optB88-vdW predicts that ReSnS₄ (P6̄m2) has a density of states within about 0.2 eV of the Fermi energy of 0.383 states/eV per atom, an elastic tensor component C11 of 154.7 GPa, an elastic tensor component C12 of 81.72 GPa, an elastic tensor component C13 of 11.96 GPa, an elastic tensor component C33 of 48.51 GPa and an elastic tensor component C44 of -57.86 GPa. DFT-PBE predicts that Ba3Al2Si2 (Immm) (+3% biaxial strain in the (100) plane) has a density of states within about 0.2 eV of the Fermi energy of 0.441 states/eV per atom, an energy difference ΔE with respect to the unstrained lattice of 13.60 meV atom⁻¹ and an average in-plane normal stress (+ tensile, − compressive) of 2.157 GPa. DFT (LDA) predicts that InAuYMg (F4̄3m) has a density of states within about 0.2 eV of the Fermi energy of 0.348 states/eV per atom and a mean magnitude of the group velocity on the Fermi surface of 8.244 10⁵ m/s. PBE+SOC predicts that Ti₂SiGe (Pmmm) (+1.5% shear strain between [010] and [001]) has a density of states within about 0.2 eV of the Fermi energy of 0.570 states/eV per atom.